Computed values

strontium iron niobate (Sr2FeNbO6) in Fm-3m, No. 225, Zn-for-Fe substitution, 1 in 4 / r2SCAN+rVV10 (remark: not the ground state) / total spin magnetic moment of the cell 14 μB / maximum atom-resolved spin moment 3.856 μB
Bi6TeO12 in R-3, No. 148, Ge-for-Bi substitution, 16.7% Ge / r2SCAN+D3(BJ)-ATM / total spin magnetic moment of the cell 1 μB / maximum atom-resolved spin moment 0.160 μB
delafossite ScCuO2 in R-3m, Ta substituting for Sc, 1 in 7 / WC (remark: doubtful: the moment doesn't fit the electron count, so bands are partly filled on this k-mesh) / total spin magnetic moment of the cell 0.514 μB / maximum atom-resolved spin moment 0.361 μB
GeSi2 in P63/mmc, No. 194, neutral vacancy on the Ge sublattice, 36-atom cell / PBEsol (remark: doubtful: the moment doesn't fit the electron count, so bands are partly filled on this k-mesh) / total spin magnetic moment of the cell 0.676 μB / maximum atom-resolved spin moment 0.106 μB
Al7P2AsSb4 in R3m, No. 160, Pb-for-Al substitution (site 3 of 7), 1 in 28 / PBEsol (remark: doubtful: the moment doesn't fit the electron count, so bands are partly filled on this k-mesh) / total spin magnetic moment of the cell 0.549 μB / maximum atom-resolved spin moment 0.056 μB
monoclinic zirconia in P21/c, No. 14, Ru-for-Zr substitution, 12.5% Ru / BLYP / total spin magnetic moment of the cell 2 μB / maximum atom-resolved spin moment 1.400 μB
Ba2LaNbO6 in C2/m, No. 12, Rb-for-Ba substitution, 1 in 6 / PBEsol / total spin magnetic moment of the cell 1 μB / maximum atom-resolved spin moment 0.132 μB
Mo3VTe8 in P-6m2, No. 187, Se-for-Te substitution (site 3 of 4), 1 in 24 / optPBE-vdW / total spin magnetic moment of the cell 2.935 μB / maximum atom-resolved spin moment 1.013 μB
yttrium orthoaluminate perovskite, Sn-for-Al substitution, 1 in 8 / r2SCAN / total spin magnetic moment of the cell 1 μB / maximum atom-resolved spin moment 0.242 μB
NaC4N3 in P-1, O substituting for N (site 1 of 3), 1 in 18 / AM05 / total spin magnetic moment of the cell 1 μB / maximum atom-resolved spin moment 0.301 μB
delafossite silver indium oxide, Re-for-In substitution, 1 in 7 / MS-B86bl (remark: doubtful: the moment doesn't fit the electron count, so bands are partly filled on this k-mesh) / total spin magnetic moment of the cell 3.024 μB / maximum atom-resolved spin moment 2.395 μB
Cs2US4 in I4/mmm, No. 139, Nb-for-U substitution, 1 in 5 / r2SCAN (remark: doubtful: the moment doesn't fit the electron count, so bands are partly filled on this k-mesh) / total spin magnetic moment of the cell 0.508 μB / maximum atom-resolved spin moment 0.048 μB
Mg3Cd3S4Te2 in P3m1, No. 156, Sb-for-Te substitution (next to 3 Cd and 1 Mg), 1 in 8 / LDA (remark: doubtful: the moment doesn't fit the electron count, so bands are partly filled on this k-mesh) / total spin magnetic moment of the cell 0.673 μB / maximum atom-resolved spin moment 0.135 μB
Ga2SbBi in P-4m2, No. 115, neutral vacancy on the Bi sublattice, 32-atom cell / sX-LDA (remark: doubtful) / total spin magnetic moment of the cell 1 μB
CdZn2Se3 in I-4m2, Ag substituting for Cd, 1 in 5 / TM (remark: doubtful: the moment doesn't fit the electron count, so bands are partly filled on this k-mesh) / total spin magnetic moment of the cell 0.833 μB / maximum atom-resolved spin moment 0.107 μB
α′-gallium(III) sulfide in Cc, No. 9, Be-for-Ga substitution (site 2 of 2), 1 in 12 / PBEsol (remark: doubtful) / total spin magnetic moment of the cell 0.287 μB / maximum atom-resolved spin moment 0.081 μB